Calculations on a surface Cu atom (bonded to 9 Cu, and to O of the adsorbate; 0.1 Å above the adsorbate-free surface's top heavy atom) beside intact adsorbed acetic acid on bare Cu(111) (coverage 1.14 per nm²) with r2SCAN ΔSCF on r2SCAN+rVV10 geometries yield a core-level Cu 2p3/2 binding energy (from the Fermi level, calibrated to one measured line) of 932.45 eV, a core-level Cu 2p3/2 binding-energy shift (relative to the substrate's own line) of -0.35 eV, an initial-state part of the Cu 2p3/2 shift (relative to the substrate's own line) of -0.30 eV and a final-state (screening) part of the Cu 2p3/2 shift (relative to the substrate's own line) of -0.05 eV.